{"compound": "monoclinic Sb2S3", "space_group": "No. 12", "system": "O-for-S substitution (O_S), site 4i at 0.29 0 0.37, in the growth that favours it most", "method": "r²SCAN+rVV10 with HSE06 band edges", "remark": "further charges may be stable", "formation energy with Fermi level at valence band top (charge +2) [eV]": 1.29, "formation energy with Fermi level at valence band top (charge 0) [eV]": 0.68, "formation energy with Fermi level at valence band top (charge -2) [eV]": 3.32}
{"compound": "bixbyite Y2O3", "system": "migration of the F_O–Va_O pair, triply positive", "method": "HSE06", "remark": "The guest and the vacancy have formal charges of one sign, so they may repel, and be kept together only by the definition; this method missed its lab check", "migration barrier (in all three dimensions) [eV]": 1.08}
{"compound": "Sr3Sc2O6", "space_group": "I4/mmm", "system": "N on O's site, site 4e at 0 0 0.3, in the growth that favours it most", "method": "r²SCAN with HSE06 band edges", "remark": "further charges may be stable", "formation energy with Fermi level in mid gap [eV]": 1.72}
{"compound": "MgZnSeS", "space_group": "R3m", "system": "self-trapped electron", "method": "r2SCAN", "remark": "no self-trapped carrier was found", "trapping energy [eV]": 0.00}
{"compound": "monoclinic Sc5S7 (001)", "space_group": "No. 12", "system": "terminated by Sc over S", "method": "r2SCAN", "work function [eV]": 4.10}
{"compound": "rhombohedral LaNi2Si (0001)", "space_group": "No. 166", "system": "terminated by a half-occupied layer of La over Ni", "method": "r2SCAN", "outer atoms move out from slab middle (La) [Å]": -0.41}
{"compound": "triclinic C16H14FeN6S4 (10-1)", "space_group": "No. 2", "system": "terminated by S over S (out of CS), C (out of CS), H, C and H3N, from the bulk band edges", "method": "r²SCAN+rVV10", "electron affinity [eV]": 4.46}
{"compound": "tetragonal SiSe2", "space_group": "No. 122", "system": "F-for-Se substitution (F_Se)", "method": "DD-RSH-CAM", "transition level above valence band (+1/0) [eV]": 1.76, "transition level below conduction band (+1/0) [eV]": 1.93, "transition level above valence band (0/-1) [eV]": 2.28, "transition level below conduction band (0/-1) [eV]": 1.41}
{"compound": "zinc-blende CdTe", "system": "Cr diffusing interstitially, singly positive, unpaired electrons: 5", "method": "r2SCAN", "remark": "The lowest form's or the saddle's largest moves, in the smaller cell and then in HSE06, add up to over 0.8 Å, so HSE06's value is less sure", "migration barrier (in all three dimensions) [eV]": 0.25}
{"compound": "Bi2Mo3O12", "space_group": "P21/c", "system": "Mo vacancy, site 4e at 0.26 0.13 0.8, in the growth that favours it most", "method": "r²SCAN with HSE06 band edges", "formation energy with Fermi level in mid gap [eV]": 5.08}
{"compound": "monoclinic AgAuTeSe3", "space_group": "No. 11", "system": "As-for-Se substitution (As_Se), site 2e at 0.4 0.25 0.35, in the growth that favours it most", "method": "r²SCAN+rVV10 with HSE06 band edges", "formation energy with Fermi level in mid gap [eV]": 0.73}
{"compound": "alpha-AgI3O8", "system": "Cu interstitial defect (Cu_i), in equilibrium with the phases into which the crystal would decompose", "method": "r²SCAN with HSE06 band edges", "formation energy with Fermi level in mid gap [eV]": 2.44}
{"compound": "monoclinic Mg2Sn2As3P", "space_group": "No. 5", "system": "vacant Mg site (Va_Mg)", "method": "r²SCAN+rVV10 with HSE06 band edges", "zero phonon line (hole capture at charge -1) [eV]": 0.81, "relaxation energy (hole capture at charge -1) [eV]": 0.25, "emission peak if radiative (hole capture at charge -1) [eV]": 0.56, "emission width at 300 K (hole capture at charge -1) [eV]": 0.27}
{"compound": "ErMoO4Cl", "space_group": "C2/m", "system": "Mo on Er's site", "method": "r²SCAN with HSE06 band edges", "unpaired electrons outside 4f shells (charge +3)": 0.00, "unpaired electrons outside 4f shells (charge +2)": 1, "unpaired electrons outside 4f shells (charge +1)": 2, "unpaired electrons outside 4f shells (charge 0)": 3}
{"compound": "Sr2GaNbO6", "space_group": "I4/m", "system": "Pr on Sr's site", "method": "r²SCAN with HSE06 band edges", "remark": "further charges may be stable", "unpaired electrons outside 4f shells (charge +1)": 0.00, "unpaired electrons outside 4f shells (charge 0)": 1}
{"compound": "Nb5S2", "space_group": "I4/mmm", "method": "r²SCAN+rVV10", "nearest neighbours (Nb–S) [Å]": 2.52, "nearest neighbours (Nb–Nb) [Å]": 2.85}